DFT results

CaMnAs [P4/nmm] | rVV10 | elastic stiffness coefficient c13 37.75 GPa | elastic stiffness coefficient c33 70.96 GPa | elastic stiffness coefficient c44 46.24 GPa | largest atomic spin magnetic moment 2.049 Bohr magnetons | Hill-averaged Poisson ratio 0.219